First-principles data

Rh2CuSb [Fm-3m]; DFT (r2SCAN); d ln μ/d ln V of the magnetic moment μ: 5.65; bulk modulus B: 198 GPa
C12H12F6N2O4Si [P21/c]; hybrid DFT (HSE06); computed E<sub>g</sub>: 4.56 eV